{"formula": "AlInB4N6", "sg": "No. 156", "case": "Al-site Pb, site fraction 1/4", "xc": "r2SCAN+rVV10", "remark": "doubtful", "total magnetic moment per cell [μB]": 0.125, "max. atomic spin moment ms [μB]": 0.096}
{"formula": "Zn2TiO4", "sg": "P4322", "case": "B substituting for Zn (4-fold site), 1 in 8", "xc": "r²SCAN", "total magnetic moment per cell [μB]": 1, "max. atomic spin moment ms [μB]": 0.246}
{"formula": "cristobalite-type PNO", "sg": "No. 24", "case": "neutral P vacancy, 48-atom simulation cell", "xc": "GAM", "total magnetic moment per cell [μB]": 1, "max. atomic spin moment ms [μB]": 0.298}
{"formula": "X2-Y2SiO5", "sg": "C2/c", "case": "Sr substituting for Y (6-fold site), 1 in 8", "xc": "MS0", "total magnetic moment per cell [μB]": 1, "max. atomic spin moment ms [μB]": 0.471}
{"formula": "cesium lead fluoride (CsPb2F5)", "sg": "No. 139", "case": "F-site O (4-fold site), site fraction 1/20", "xc": "HSE", "remark": "doubtful", "total magnetic moment per cell [μB]": 0.000, "max. atomic spin moment ms [μB]": 0.000}
{"formula": "nickel silicide (Ni5Si)", "sg": "No. 65", "case": "neutral Ni vacancy (site 2 of 3), 36-atom simulation cell", "xc": "HSEsol", "remark": "doubtful", "total magnetic moment per cell [μB]": 17.2}
{"formula": "wolframite-type nickel molybdate", "sg": "No. 13", "case": "Ni-site P, site fraction 1/4", "xc": "GAM", "remark": "not the ground state; doubtful", "total magnetic moment per cell [μB]": 5, "max. atomic spin moment ms [μB]": 1.442}
{"formula": "scandium gallium oxide (ScGaO3)", "sg": "No. 146", "case": "Sc-site Ti (site 1 of 2), site fraction 1/8", "xc": "r2SCAN+D3(BJ)-ATM", "total magnetic moment per cell [μB]": 1, "max. atomic spin moment ms [μB]": 0.652}
{"formula": "wurtzite-derived Mg2PN3", "case": "Mg-site Sb, 6.25% Sb doping", "xc": "GGA-PBEsol", "total magnetic moment per cell [μB]": 1, "max. atomic spin moment ms [μB]": 0.179}
{"formula": "Mg5ZnO6", "sg": "P-3m1", "case": "neutral Mg vacancy (site 2 of 3), 48-atom cell", "xc": "r2SCAN+D4", "remark": "doubtful: the moment doesn't fit the electron count, so bands are partly filled on this k-mesh", "total magnetic moment per cell [μB]": 1.85, "max. atomic spin moment ms [μB]": 0.280}
{"formula": "calcium iridium oxide (Ca4IrO6)", "sg": "No. 167", "case": "O-site F, site fraction 1/24", "xc": "r²SCAN", "total magnetic moment per cell [μB]": 3, "max. atomic spin moment ms [μB]": 0.480}
{"formula": "B4PAsSb2", "sg": "R3m", "case": "neutral Sb vacancy (site 2 of 2), 32-atom cell", "xc": "r²SCAN", "total magnetic moment per cell [μB]": 1}
{"formula": "lithium aluminum sulfide (Li5AlS4)", "sg": "No. 11", "case": "Al-site Ge, site fraction 1/4", "xc": "GGA-PBEsol", "total magnetic moment per cell [μB]": 1, "max. atomic spin moment ms [μB]": 0.190}
{"formula": "L21 InCu2Ce", "case": "neutral In vacancy, 32-atom simulation cell", "xc": "GGA-PBEsol", "remark": "doubtful", "total magnetic moment per cell [μB]": 2.409}
{"formula": "SnHf3SSe7", "sg": "No. 156", "case": "neutral Se vacancy (site 5 of 7), 36-atom simulation cell", "xc": "r2SCAN+D3(BJ)", "remark": "doubtful: the moment doesn't fit the electron count, so bands are partly filled on this k-mesh", "total magnetic moment per cell [μB]": 1.624, "max. atomic spin moment ms [μB]": 0.250}
{"formula": "lead tin sulfide (Pb7SnS8)", "sg": "No. 123", "case": "neutral antisite S on the Pb sublattice (site 4 of 4), 32-atom simulation cell", "xc": "r²SCAN", "remark": "doubtful: the moment doesn't fit the electron count, so bands are partly filled on this k-mesh", "total magnetic moment per cell [μB]": 2.516, "max. atomic spin moment ms [μB]": 1.507}
{"formula": "magnesium cadmium zinc selenide (MgCdZnSe3)", "sg": "No. 156", "case": "Zn-site In (site 2 of 2), site fraction 1/6", "xc": "r2SCAN+D3(BJ)", "remark": "doubtful: the moment doesn't fit the electron count, so bands are partly filled on this k-mesh", "total magnetic moment per cell [μB]": 0.778, "max. atomic spin moment ms [μB]": 0.188}
{"formula": "orthorhombic lanthanum gallate", "case": "Ga-site Cu, site fraction 1/8", "xc": "r2SCAN+D4", "total magnetic moment per cell [μB]": 2, "max. atomic spin moment ms [μB]": 1.018}
{"formula": "zinc nitride (ZnN6)", "sg": "No. 5", "case": "Zn-site Bi, site fraction 1/6", "xc": "r²SCAN", "total magnetic moment per cell [μB]": 1, "max. atomic spin moment ms [μB]": 0.222}
{"formula": "AlB3N4", "sg": "No. 215", "case": "neutral N vacancy, 64-atom simulation cell", "xc": "DFT-LDA", "total magnetic moment per cell [μB]": 1, "max. atomic spin moment ms [μB]": 0.191}
{"formula": "calcium metavanadate", "sg": "No. 12", "case": "vanadium-site Re, 25% Re doping", "xc": "TPSS", "total magnetic moment per cell [μB]": 2, "max. atomic spin moment ms [μB]": 0.824}
{"formula": "zirconium germanate", "sg": "No. 15", "case": "Zr-site Fe, site fraction 1/4", "xc": "r²SCAN", "total magnetic moment per cell [μB]": 4.059, "max. atomic spin moment ms [μB]": 3.773}
{"formula": "NaLiZnO2", "sg": "P3m1", "case": "Cu substituting for Zn, 1 in 9", "xc": "r2SCAN+D4", "total magnetic moment per cell [μB]": 1, "max. atomic spin moment ms [μB]": 0.615}
{"formula": "potassium yttrium oxide (KYO2)", "sg": "No. 194", "case": "neutral K vacancy, 32-atom simulation cell", "xc": "AM05", "total magnetic moment per cell [μB]": 1.003, "max. atomic spin moment ms [μB]": 0.067}